Simulation summary

Ru(0001) slab with an ordered (2×2) overlayer of O adatoms in threefold hcp positions (¼ monolayer), O atom (in a molecule with no bond to the surface; bonded to C and Si) of intact adsorbed SiMe3(OEt), surface coverage 0.99 nm⁻² / r2SCAN ΔSCF on r2SCAN+rVV10 geometries (remark: not checked against measurements) / core-level O 1s binding-energy shift (relative to O bonded to C and Si in gaseous SiMe3(OEt), after adding the adsorbate-free surface's work function) -0.38 eV / initial-state part of the O 1s shift (relative to O bonded to C and Si in gaseous SiMe3(OEt), after adding the adsorbate-free surface's work function) 1.52 eV / final-state (screening) part of the O 1s shift (relative to O bonded to C and Si in gaseous SiMe3(OEt), after adding the adsorbate-free surface's work function) -1.90 eV
amorphous indium gallium zinc oxide with an atomic ratio of In:Ga:Zn = 1:2:1, O atom (neighbours Ga at 1.82 Å (which has 4 O), Ga at 1.86 Å (4 O), In at 2.18 Å (5 O)), sample 5, generated by quenching, no defect introduced / r2SCAN ΔSCF (remark: not checked against measurements; a learned potential made the glass) / core-level O 1s binding-energy shift (relative to its element's mean in the defect-free film) 0.47 eV
monoclinic HfO2(001) on amorphous SiO2, O atom (bonded to 2 Si at 1.58 to 1.69 Å with an angle of 123°; 2.4 Å from the defect's centre; 6.1 Å into the amorphous SiO2 from the interface) at an O vacancy (charge +2; 4.9 Å into the amorphous SiO2 from the interface) in a stack / HSE06 ΔSCF (remark: atoms' shifts narrowly missed their lab check; one small model of the interface; includes this model's interface dipole) / core-level O 1s binding-energy shift (relative to the mean line inside the monoclinic HfO2 without the defect) 4.72 eV
amorphous Ga-Zn oxide (Ga:Zn = 1:5), O atom (neighbours Ga at 1.83 Å (which has 4 O), Zn at 1.96 Å (4 O), Zn at 1.99 Å (4 O), Zn at 2.44 Å (5 O)), defect-free, quenched sample 7 / HSE06 ΔSCF on r2SCAN geometries (remark: not checked against measurements; a learned potential made the glass) / core-level O 1s binding-energy shift (relative to its element's mean in the defect-free film) -0.05 eV
amorphous In-Ga oxide (In:Ga = 1:2), O atom (of a hydroxyl; neighbours Ga at 2.03 Å (which has 5 O), Ga at 2.03 Å (5 O), In at 2.15 Å (6 O); H at 0.971 Å; 0.97 Å from the defect) at an O vacancy holding two H (charge +2; as one H on metal and a hydroxyl; the missing O was bonded to 2 In and 1 Ga; nearest metals Ga at 1.9 Å, In at 2.7 Å, Ga at 3.0 Å, Ga at 3.2 Å and In at 3.4 Å) / HSE06 ΔSCF on r2SCAN geometries (remark: a learned potential made the glass; without the cell's charged background, about 0.2 eV higher per unit of positive charge) / core-level O 1s binding-energy shift (relative to its element's mean in the defect-free film) 1.59 eV
orthorhombic Hf0.5Zr0.5O2 between W(001) electrodes with 6.0 more O per nm², O atom (bonded to 2 Zr at 2.06 to 2.49 Å and 2 Hf at 2.16 to 2.23 Å; 2.3 Å from the defect's centre; 4.3 Å into the orthorhombic Hf0.5Zr0.5O2 from the electrode's outer plane that the polarization points towards) at an O vacancy (2.1 Å into the orthorhombic Hf0.5Zr0.5O2 from the electrode's outer plane that the polarization points towards) in a stack / PBEsol ΔSCF on r2SCAN geometries (remark: atoms' shifts narrowly missed their lab check; one small model of the interface; the stack has a lower, rebuilt form; the shift's zero is unsure by a few tenths of an eV) / core-level O 1s binding-energy shift (relative to the mean line 3 to 5.5 Å from the metal in the orthorhombic Hf0.5Zr0.5O2 without the defect) 0.46 eV / initial-state part of the O 1s shift (relative to the mean line 3 to 5.5 Å from the metal in the orthorhombic Hf0.5Zr0.5O2 without the defect) 0.54 eV / final-state (screening) part of the O 1s shift (relative to the mean line 3 to 5.5 Å from the metal in the orthorhombic Hf0.5Zr0.5O2 without the defect) -0.08 eV
amorphous indium gallium zinc oxide with an atomic ratio of In:Ga:Zn = 1:4:1, O atom (neighbours Ga at 1.79 Å (which has 3 O), Zn at 1.92 Å (4 O), In at 2.22 Å (6 O); 2.28 Å from the defect) at an O vacancy holding one H (charge +1; as H on metal; the missing O was bonded to 1 In, 1 Ga and 1 Zn; nearest metals Ga at 1.9 Å, In at 2.1 Å, Zn at 2.2 Å, Ga at 3.5 Å and Zn at 3.6 Å) / r2SCAN ΔSCF (remark: not checked against measurements; a learned potential made the glass; without the cell's charged background, about 0.2 eV higher per unit of positive charge) / core-level O 1s binding-energy shift (relative to its element's mean in the defect-free film) -0.53 eV
hydroxylated monoclinic HfO2(-111), with 2.3 terminal OH, 2.3 bridging OH and 2.3 H2O per nm², O atom (bonded to C, and to Hf of the surface; accepting an H bond from O) of intact adsorbed acetylacetone (enol), coverage 0.76 per nm² / r2SCAN ΔSCF on r2SCAN+rVV10 geometries (remark: not checked against measurements; at best metastable, as a reacted form is lower) / core-level O 1s binding-energy shift (relative to O bonded to C in gaseous Hacac) 0.19 eV / initial-state part of the O 1s shift (relative to O bonded to C in gaseous Hacac) 1.43 eV / final-state (screening) part of the O 1s shift (relative to O bonded to C in gaseous Hacac) -1.24 eV
bare AlN(10-10), O atom (bonded to C, and to Al of the surface; O-C 1.19 Å, O-surface Al 1.97 Å) of intact adsorbed CoCp(CO)2, coverage 1.08 per nm² / PBEsol ΔSCF on r2SCAN+rVV10 geometries (remark: not checked against measurements) / core-level O 1s binding-energy shift (relative to O bonded to C in gaseous CoCp(CO)2) -0.54 eV
amorphous In-Ga-Zn oxide (In:Ga:Zn = 3:1:1), O atom (neighbours Ga at 1.88 Å (which has 5 O), Ga at 2.00 Å (5 O), In at 2.17 Å (6 O)), defect-free, quenched sample 5 / LAK ΔSCF on r2SCAN geometries (remark: not checked against measurements; a learned potential made the glass) / core-level O 1s binding-energy shift (relative to its element's mean in the defect-free film) -0.01 eV
amorphous In-Zn mixed oxide with a molar In-to-Zn ratio of 2:1, O atom (of a hydroxyl; neighbours Zn at 2.11 Å (which has 4 O), In at 2.35 Å (6 O), In at 2.44 Å (6 O); H at 0.972 Å; 0.97 Å from the defect) at interstitial H (charge +1; as a hydroxyl; nearest metals Zn at 2.4 Å, In at 2.8 Å, In at 2.8 Å, In at 2.9 Å and In at 3.2 Å) / r2SCAN ΔSCF (remark: a learned potential made the glass; without the cell's charged background, about 0.2 eV higher per unit of positive charge) / core-level O 1s binding-energy shift (relative to its element's mean in the defect-free film) 1.88 eV
amorphous indium gallium zinc oxide with an atomic ratio of In:Ga:Zn = 1:3:2, O atom (of those within 4 Å) whose 1s level changes most at interstitial H (charge -1) / LAK ΔSCF on r2SCAN geometries (remark: not checked against measurements; a learned potential made the glass; without the cell's charged background, about 0.2 eV higher per unit of positive charge; some sites aren't minima in HSE06; some sites include a lasting rearrangement of the glass; most sites probably have a lower form) / core-level O 1s binding-energy shift (relative to its element's mean in the defect-free film, mean over 31 sites) -0.33 eV / core-level O 1s binding-energy shift (relative to its element's mean in the defect-free film, lowest of 31 sites) -1.10 eV / core-level O 1s binding-energy shift (relative to its element's mean in the defect-free film, highest of 31 sites) 0.32 eV / core-level O 1s binding-energy shift (relative to its element's mean in the defect-free film, mean over the 8 sites where it's bonded to 2 Ga and 1 Zn) 0.02 eV / core-level O 1s binding-energy shift (relative to its element's mean in the defect-free film, mean over the 3 sites where it's bonded to 2 Ga and 2 Zn) -0.08 eV / core-level O 1s binding-energy shift (relative to its element's mean in the defect-free film, mean over the 3 sites where it's bonded to 1 In, 2 Ga and 1 Zn) -0.01 eV
amorphous indium gallium zinc oxide with an atomic ratio of In:Ga:Zn = 2:1:2, O atom (neighbours Zn at 2.01 Å (which has 4 O), In at 2.10 Å (4 O), In at 2.23 Å (5 O), In at 2.28 Å (6 O)), sample 6, generated by quenching, no defect introduced / HSE06 ΔSCF on r2SCAN geometries (remark: not checked against measurements; a learned potential made the glass) / core-level O 1s binding-energy shift (relative to its element's mean in the defect-free film) 0.28 eV
amorphous In-Ga-Zn oxide (In:Ga:Zn = 2:1:3), O atom (neighbours Ga at 1.87 Å (which has 4 O), Ga at 1.92 Å (4 O), Zn at 2.00 Å (4 O); 1.8 Å from the defect) at an O vacancy (charge +2; the missing O was bonded to 1 In, 1 Ga and 2 Zn; nearest metals Zn at 2.2 Å, Ga at 2.3 Å, Zn at 2.4 Å, In at 2.6 Å and Zn at 3.4 Å) / r2SCAN ΔSCF (remark: not checked against measurements; a learned potential made the glass; without the cell's charged background, about 0.2 eV higher per unit of positive charge) / core-level O 1s binding-energy shift (relative to its element's mean in the defect-free film) 0.43 eV
SiO2 on relaxed Si0.25Ge0.75(001), O atom (bonded to 2 Si at 1.62 Å with an angle of 124°; 3.3 Å from the defect's centre; 2.2 Å into the amorphous SiO2 from the interface) at a Ge dangling bond (backed by two Si and one Ge) with added F (charge 0; 0.6 Å into the Si0.25Ge0.75 from the interface) in a stack / r2SCAN ΔSCF on HSE06 geometries (remark: atoms' shifts narrowly missed their lab check; one small model of the interface; the alloy is an ordered stand-in) / core-level O 1s binding-energy shift (relative to the same atom without the defect) -0.21 eV
α-quartz germanium oxide [P3$_1$21], Al–Si defect pair ($\mathrm{Al_{Ge}}$–$\mathrm{Si_{Ge}}$), charge -1, atom: O with 1 Si at 1.59 Å and 1 Al at 1.74 Å, 1.6 Å from the defect / r2SCAN ΔSCF (remark: such values missed their lab check) / core-level O 1s binding-energy shift (relative to the perfect crystal) -1.61 eV / initial-state part of the O 1s shift (relative to the perfect crystal) -2.28 eV / final-state (screening) part of the O 1s shift (relative to the perfect crystal) 0.67 eV
α-Al$_2$O$_3$ (0001) (hydroxylated, bridging OH: 15.3 nm⁻²), O atom (in C2H6AlO; bonded to C and Al; accepting an H bond from O) of the adsorbed product of the step O-AlMe2* + H2O2 → O-AlMe(OMe)* + H2O (earlier: AlMe3 monomer binds at O-H and loses Me as CH4), surface coverage 0.73 nm⁻² / r2SCAN ΔSCF on r2SCAN+rVV10 geometries (remark: not checked against measurements; the product may have lower forms) / core-level O 1s binding-energy shift (relative to O bonded to H and O in gaseous H2O2) -5.42 eV / initial-state part of the O 1s shift (relative to O bonded to H and O in gaseous H2O2) -3.45 eV / final-state (screening) part of the O 1s shift (relative to O bonded to H and O in gaseous H2O2) -1.97 eV
A-type lanthanum(III) oxide, Si–H defect pair ($\mathrm{Si_{La}}$–$\mathrm{H_{i}}$), charge +2, atom: O with 1 H at 0.98 Å and 5 La at 2.61 to 2.82 Å, 1.0 Å from the defect / HSE06 ΔSCF on r2SCAN geometries (remark: such values missed their lab check) / core-level O 1s binding-energy shift (relative to the same site in the perfect crystal) 2.74 eV / core-level O 1s binding-energy shift (relative to the mean over O's sites in the perfect crystal) 2.48 eV
α-cristobalite SiO2(101) with 4.9 NH2 per nm², O atom (in CHO; bonded to C, and to Si of the surface) of reacted CO (turned into CH2NO (with NH2 from the slab, on Si)), coverage 0.61 per nm² / r2SCAN ΔSCF on r2SCAN+rVV10 geometries (remark: not checked against measurements; one of several forms of this termination; the surface is metastable, as it has a lower form; other products may be lower) / core-level O 1s binding-energy shift (relative to O bonded to C in gaseous CO) -5.23 eV / initial-state part of the O 1s shift (relative to O bonded to C in gaseous CO) -2.77 eV / final-state (screening) part of the O 1s shift (relative to O bonded to C in gaseous CO) -2.46 eV
a-HfO$_2$-coated a-InGaZn$_4$O$_7$, O atom (bonded to 1 Si at 1.70 Å, 1 Ga at 1.99 Å and 1 In at 2.14 Å; bonded to the added Si; 3.3 Å into the amorphous InGaZn4O7 from the interface) at Si on Zn's site with added H (charge +3; 3.7 Å into the amorphous InGaZn4O7 from the interface) in a stack / HSE06 ΔSCF (remark: atoms' shifts narrowly missed their lab check; one small model of the interface; includes a wider rearrangement of the stack) / core-level O 1s binding-energy shift (relative to the mean line inside the amorphous InGaZn4O7 without the defect) 2.17 eV
bare TiN(111), ending in Ti, O atom (bonded to 3 Ti of the surface; one of 4 alike) of reacted RuO4 (split into Ru (on Ti) and 4 × O (on Ti)), coverage 1.08 per nm² / RPBE ΔSCF on r2SCAN+rVV10 geometries (remark: not checked against measurements; other products may be lower) / core-level O 1s binding-energy shift (relative to O bonded to Ru in gaseous RuO4, after adding the adsorbate-free surface's work function) -4.54 eV
a-HfO$_2$-coated a-InGa$_3$Zn$_2$O$_8$, O atom (bonded to 3 Hf at 2.05 to 2.21 Å; 3.1 Å from the defect's centre; 3.4 Å into the amorphous HfO2 from the interface) at an O vacancy with added 2 F (charge 0; 1.4 Å into the amorphous HfO2 from the interface) in a stack / r2SCAN ΔSCF on HSE06 geometries (remark: atoms' shifts narrowly missed their lab check; one small model of the interface; includes a wider rearrangement of the stack) / core-level O 1s binding-energy shift (relative to the mean line inside the amorphous HfO2 without the defect) -0.47 eV
amorphous HfO2 on amorphous Al2O3, O atom (bonded to 3 Al at 1.75 to 1.99 Å; 1.8 Å into the amorphous Al2O3 from the interface) in a stack / PBEsol ΔSCF on HSE06 geometries (remark: atoms' shifts narrowly missed their lab check; one small model of the interface) / core-level O 1s binding-energy shift (relative to the mean line inside the amorphous Al2O3) 0.13 eV / initial-state part of the O 1s shift (relative to the mean line inside the amorphous Al2O3) 0.15 eV / final-state (screening) part of the O 1s shift (relative to the mean line inside the amorphous Al2O3) -0.02 eV
metal-insulator-metal stack of amorphous HfO$_2$ and amorphous SiO$_2$ with TiN(001) electrodes (oxygen excess of 1.7 nm⁻²), O atom (bonded to 3 Hf at 2.07 to 2.45 Å and 1 Ti at 2.10 Å; 3.3 Å from the defect's centre; 2.0 Å into the amorphous HfO2 from the electrode's outer plane) at interstitial H (4.0 Å into the amorphous HfO2 from the electrode's outer plane) in a stack / r2SCAN ΔSCF (remark: atoms' shifts narrowly missed their lab check; one small model of the interface; the stack has a lower, rebuilt form; includes a wider rearrangement of the stack; the shift's zero is unsure by a few tenths of an eV) / core-level O 1s binding-energy shift (relative to the mean line 3 to 5.5 Å from the metal in the amorphous HfO2 without the defect) -0.32 eV